At the r2SCAN+SOC level, the Zr-Ti-Ir-Cu compound Zr2Ti2IrCu in P4/mmm (SL with (m, n) = (1, 1)) shows a volume per atom of 17.3 Å3/atom.
According to hybrid DFT (HSE06), the Cr-Cu-Pt compound Cr6CuPt in Pm-3 (SL with (m, n) = (1, 1)) (remark: doubtful: it includes the strain energy of another functional's geometry) has a heat of formation of 1.04 eV/atom.
According to DFT-LDA, SrGeN in P4/nmm has a heat of formation of -0.79 eV/atom.
According to hybrid DFT (HSE06), KNaIn2As2 (potassium sodium indium arsenide) in P21/m (SL with (m, n) = (2, 2)) has a mean bond length at the Na site for 4-fold coordination of 3.078 Å and a mean bond length at the K site for 4-fold coordination of 3.360 Å.